First-principles data

r2SCAN+rVV10 predicts that HfO₂:Gd,Ta (12.5 and 12.5 cat%, respectively) in the monoclinic P21/c phase (zero pressure, one Hf₂₄Gd₄Ta₄O₆₄ SQS) has a monoclinic angle of 99.0 degrees and a volume per cation site of 34.73 Å³.

r2SCAN+rVV10 gives Si-doped m-ZrO₂ (space group P21/c), 6.25 cat.% Si, with uncompensated O vacancies at 3.12% of O sites (zero pressure, one Zr₃₀Si₂O₆₂ SQS) a monoclinic angle of 100 degrees and a volume per cation site of 35.08 Å³.

r2SCAN+rVV10 predicts that O-deficient, Ca-doped monoclinic HfO₂ (P21/c), 6.25% of cation sites holding Ca and 3.12% of O sites empty for charge neutrality (epitaxially strained to the (001) plane of the polar phase at -2% biaxial strain, in its own lowest-energy orientation, single Hf₃₀Ca₂O₆₂ SQS) has a monoclinic angle of 97.8 degrees, a volume per cation site of 33.60 Å³ and a mean in-plane stress (positive if tensile) of -9.6 GPa.

r2SCAN+rVV10 gives monoclinic (P21/c) ZrO2 with Ca on 3.12% of the cation sites and compensating vacancies on 1.56% of the O sites (clamped to the polar phase's (001) plane at 0% biaxial strain, in its own lowest orientation, one quasi-random Zr31CaO63 cell) a monoclinic angle of 98.6 degrees, a volume per cation site of 34.93 Å³ and a mean in-plane stress (positive if tensile) of -1.0 GPa.

r2SCAN+rVV10 gives O-deficient, Mn-doped monoclinic HfO₂ (P21/c), 6.25% of cation sites holding Mn and 3.12% of O sites empty for charge neutrality (zero pressure, one Hf₃₀Mn₂O₆₂ SQS) a monoclinic angle of 99.1 degrees, a volume per cation site of 34.28 Å³ and a net spin moment of the cell (from a start with parallel spins) of 10 μB.

r2SCAN+rVV10 gives Al-doped m-HfO₂ (P21/c, 12.5% cation substitution, charge-compensating vacancies at 3.12% of O sites, dopants sequentially filling neighboring cation planes normal to the polar-phase b axis) (σ = 0, Hf₂₈Al₄O₆₂ supercell) a monoclinic angle of 99.5 degrees and a volume per cation site of 33.83 Å³.

r2SCAN+rVV10 predicts that monoclinic (P21/c) HfO2 with La on 6.25% of the cation sites, Gd on 6.25% of the cation sites and compensating vacancies on 3.12% of the O sites (stress-free, one quasi-random Hf28La2Gd2O62 cell) has a monoclinic angle of 98.2 degrees and a volume per cation site of 35.18 Å³.

r2SCAN+rVV10 predicts that O-deficient, Ga-doped monoclinic HfO₂ (P21/c), 18.8% of cation sites holding Ga and 4.69% of O sites empty for charge neutrality (zero pressure, one Hf₂₆Ga₆O₆₁ SQS) has a monoclinic angle of 99.3 degrees and a volume per cation site of 33.69 Å³.